Simulation summary

DFT (LDA) run on monoclinic ReSnTe₄ (C2/m, no. 12) finished: magnetic moment = 0.08 μ_B/atom
DFT-r2SCAN run on orthorhombic PtMn₅ (Cmmm, no. 65) finished: magnetic moment = 0.00 μ_B/atom
v2-sregTM run on rhombohedral Ir₂MnMg (R3̄m, no. 166) finished: magnetic moment = 0.00 μ_B/atom
rev-vdW-DF2 run on Co5Ni3 (I-4m2) finished: magnetic moment = 1.25 μ_B/atom
r2SCAN+D3(BJ) run on monoclinic V₂MnS₆ (C2/m, no. 12) (remark: doubtful) finished: magnetic moment = 0.08 μ_B/atom
DFT-PBEsol run on tetragonal HoNaRbKF₆ (P4₂/mmc, no. 131) finished: magnetic moment = 0.40 μ_B/atom
DFT (LDA) run on cubic Fe₃Ta (Pm3̄m, no. 221) finished: magnetic moment = 0.64 μ_B/atom
rev-vdW-DF2 run on trigonal ReHfSnS₆ (P3m1, no. 156) finished: magnetic moment = 0.09 μ_B/atom
OFR2 run on cubic SnMn₃ (Fm3̄m, no. 225), uniaxially strained by -1.5% along [001] (remark: not the ground state) finished: magnetic moment = 1.77 μ_B/atom
DFT-HSE06 run on LaGdNi4Ga2 (P-6m2), at 12 GPa finished: magnetic moment = 0.90 μ_B/atom
DFT-HSE06 run on monoclinic SnCr₂Ag₂S₆ (C2, no. 5) finished: magnetic moment = 0.55 μ_B/atom
DFT (LDA) run on tetragonal CoMn₄Hf₅ (P4/mmm, no. 123) finished: magnetic moment = 0.17 μ_B/atom